First-principles data

According to DFT-r2SCAN, orthorhombic CaB₂C₆ (#65) has a density of 2.15 g/cm³, a cohesive energy of 6.91 eV/atom and a states at Fermi level of 0.005 per eV per atom.
At the r2SCAN+U+rVV10 level, trigonal CrTiBr₆ (#163) shows a density of 4.32 g/cm³ and an energy above competing phases of 6 meV/atom.
At the r2SCAN+rVV10 level, Ta3NbSe2 (P4mm) shows a density of 11.65 g/cm³, an energy above competing phases of 7 meV/atom, a cohesive energy of 6.78 eV/atom and a states at Fermi level of 0.58 per eV per atom.
At the DFT-r2SCAN level, orthorhombic Zr₂AlSi₂ (#71) shows a density of 5.14 g/cm³, an energy above competing phases of 4 meV/atom, a cohesive energy of 5.65 eV/atom and a states at Fermi level of 0.41 per eV per atom.
According to r2SCAN+rVV10, orthorhombic ZnGeAsP (#24) has a density of 4.84 g/cm³, an energy above competing phases of 7 meV/atom and a cohesive energy of 3.33 eV/atom.
At the DFT-r2SCAN level, orthorhombic Y₃BiTe₂ (#71) shows a density of 6.73 g/cm³, an energy above competing phases of 13 meV/atom, a cohesive energy of 4.61 eV/atom and a states at Fermi level of 0.48 per eV per atom.
According to DFT-r2SCAN, tetragonal CaCuF₄ (#140) has a density of 3.99 g/cm³, an energy above competing phases of -14 meV/atom and a cohesive energy of 4.64 eV/atom.
According to r2SCAN+U, monoclinic MnH₂P₂O₇ (#15) has a density of 2.96 g/cm³ and an energy above competing phases of -16 meV/atom.
According to DFT-r2SCAN, Er3Sb2Se (Immm) has a density of 8.48 g/cm³, an energy above competing phases of 0 meV/atom and a states at Fermi level of 0.27 per eV per atom.
At the DFT-r2SCAN level, DyPdPb (P-62m) shows a density of 11.75 g/cm³, an energy above competing phases of -52 meV/atom and a states at Fermi level of 0.29 per eV per atom.
At the r2SCAN+rVV10 level, orthorhombic Sc₂GaAs (#63) shows a density of 4.83 g/cm³, an energy above competing phases of 9 meV/atom, a cohesive energy of 4.77 eV/atom and a states at Fermi level of 0.43 per eV per atom.
According to DFT-r2SCAN, TiNbN2 (P4/mmm) has a density of 6.90 g/cm³, an energy above competing phases of 119 meV/atom, a cohesive energy of 6.68 eV/atom and a states at Fermi level of 0.44 per eV per atom.
According to r2SCAN+rVV10, V2TeSe3 (Pm) has a density of 5.89 g/cm³, an energy above competing phases of 76 meV/atom, a cohesive energy of 4.16 eV/atom and a states at Fermi level of 0.41 per eV per atom.
At the DFT-r2SCAN level, orthorhombic LaTiTaO₆ (#33) shows a density of 6.81 g/cm³, an energy above competing phases of -20 meV/atom and a cohesive energy of 7.19 eV/atom.
According to DFT-r2SCAN, orthorhombic BaCaGe (#62) has a density of 4.15 g/cm³, an energy above competing phases of -36 meV/atom and a cohesive energy of 3.38 eV/atom.
At the DFT-r2SCAN level, La2AgAl3 (R-3m) shows a density of 5.78 g/cm³, an energy above competing phases of 6 meV/atom, a cohesive energy of 4.07 eV/atom and a states at Fermi level of 0.54 per eV per atom.
According to DFT-r2SCAN, D022 NbNi₃ has a density of 9.26 g/cm³, an energy above competing phases of 7 meV/atom, a cohesive energy of 5.37 eV/atom and a states at Fermi level of 0.38 per eV per atom.
According to DFT-r2SCAN, orthorhombic Sr₂₃Zr₄TiO₃₂ (#65) has a density of 4.75 g/cm³, an energy above competing phases of 58 meV/atom and a cohesive energy of 5.78 eV/atom.
According to rev-vdW-DF2, trigonal CrSe₂ (#164) has a density of 5.85 g/cm³, an energy above competing phases of 29 meV/atom and a states at Fermi level of 0.57 per eV per atom.
At the r2SCAN+rVV10 level, monoclinic BaP₂ (#14) shows a density of 4.14 g/cm³, an energy above competing phases of -5 meV/atom and a cohesive energy of 4.12 eV/atom.
At the r2SCAN+rVV10 level, AgZnInTe3 (I-42d) shows a density of 5.88 g/cm³, an energy above competing phases of 10 meV/atom and a cohesive energy of 2.89 eV/atom.
At the r2SCAN+rVV10 level, orthorhombic CaPdBi (#62) shows a density of 8.28 g/cm³, an energy above competing phases of -57 meV/atom, a cohesive energy of 3.89 eV/atom and a states at Fermi level of 0.47 per eV per atom.
At the r2SCAN+rVV10 level, orthorhombic BaYAgSe₃ (#63) shows a density of 5.91 g/cm³, an energy above competing phases of -21 meV/atom and a cohesive energy of 4.78 eV/atom.
At the DFT-r2SCAN level, Ca2PaP3 (C2/m) shows a density of 4.62 g/cm³, an energy above competing phases of -141 meV/atom and a cohesive energy of 4.93 eV/atom.